{"formula": "CoNiSi2", "sg": "Pmc21", "xc": "PBE", "density of states within about 0.2 eV of the Fermi level [states/eV per atom]": 0.339}
{"formula": "NbCd3", "case": "(111)-oriented film, around 12 Å in thickness", "xc": "r2SCAN", "density of states within about 0.2 eV of the Fermi level [states/eV per atom]": 0.976}
{"formula": "PtTe2(10-10) surface", "sg": "P-3m1", "case": "14.0 Å thick film", "xc": "PBE", "density of states within about 0.2 eV of the Fermi level [states/eV per atom]": 0.377}
{"formula": "D023 ZrAl3(100) surface", "case": "8.0 Å thick film", "xc": "r2SCAN", "density of states within about 0.2 eV of the Fermi level [states/eV per atom]": 0.498}
{"formula": "WMoC", "sg": "P3m1", "xc": "PBEsol", "density of states within about 0.2 eV of the Fermi level [states/eV per atom]": 0.465, "mean Fermi velocity [10⁵ m/s]": 6.569}
{"formula": "ordered PtGe0.5Si0.5", "case": "(100)-oriented film, thickness ≈ 7 Å, indexed as {110} in the underlying tetragonal cell, Sn substituted for the outermost Ge", "xc": "PBEsol", "density of states within about 0.2 eV of the Fermi level [states/eV per atom]": 0.339}
{"formula": "In", "sg": "I-43d", "case": "(001) surface, 9.0 Å film", "xc": "LDA", "remark": "doubtful", "density of states within about 0.2 eV of the Fermi level [states/eV per atom]": 0.464}
{"formula": "HfNi", "case": "(001) film, about 10 Å thick", "xc": "PBE+SOC", "density of states within about 0.2 eV of the Fermi level [states/eV per atom]": 0.785}